First-principles data

Crystal & Space group & System & Functional & Remark & Result \\
\hline
SrIr2Si2 & P4/nmm & (100) surface, 8.3 Å film & MACE-MPA-0 (machine-learned potential) & - & specific surface energy 1.29 J m-2 \\
Al2 As3 Ga6 N5 & P1 & - & DFT (r2SCAN) & - & lattice parameter a 3.480 Å; cell parameter along the b axis 6.703 Å; c lattice constant 10.71 Å \\
Cd2In3AlO8 & R-3m & Ge substituting for In, 1 in 6 & DFT (r2SCAN) & - & lattice parameter a 6.376 Å; c lattice constant 15.08 Å; avg. dopant–NN distance (6 neighbors) 1.943 Å; ΔV$_{atom}$/V$_{atom}$ -1.892 % \\
Al1 Mn1 & Pm-3m & Hf$_\text{Mn}$, site fraction 1/16 & DFT (r2SCAN) & - & substitution energy 0.72 eV \\
(100) Ni3 Pt1 surface & I4/mmm & slab thickness = 9.0 Å & HSEsol & doubtful: the cells may be in different spin or electronic states, so their differences needn't come from the stated change & density of states within about 0.2 eV of the Fermi energy 0.260 states/eV per atom; degree of spin polarisation around E$_{F}$ -18.10 %; largest local spin magnetic moment μ$_{spin}$ 1.212 μB \\
SrSiAs2 & I-42d & - & hybrid DFT (HSE06) & - & theoretical smallest direct gap 1.747 eV \\
Ir3Co4 & R-3m & - & SevenNet-l3i5 (machine-learned potential) & - & mean atomic volume 12.7 A^3/atom \\
wolframite-type MgWO4 & P2/c & P substituting for O (next to 1 W), 1 in 16 & AM05 & - & total magnetic moment per cell 0.999 μB; largest local spin magnetic moment μ$_{spin}$ 0.559 μB \\
C2 Hf1 Ti3 & P-3m1 & neutral V$_\text{Hf}$, 36 atoms per supercell, pure elements as reference & r2SCAN+SOC & doubtful: it includes the strain energy of another functional's geometry & formation enthalpy 4.79 eV \\
Al3 Ga1 Hf2 & R-3m & neutral Al$_\text{Ga}$, 24 atoms per supercell, pure elements as reference & r2SCAN+SOC & - & formation enthalpy 0.01 eV \\
Cd3 Hg4 S8 Zn1 & Pm & Ag$_\text{Cd}$ (site 3 of 3), site fraction 1/6 & r2SCAN+D4 & doubtful & total magnetic moment per cell 0.471 μB; largest local spin magnetic moment μ$_{spin}$ 0.067 μB \\
TaMoN & P4/nmm & Na substituting for Mo, 1 in 8 & r2SCAN+SOC & - & substitution energy 3.94 eV \\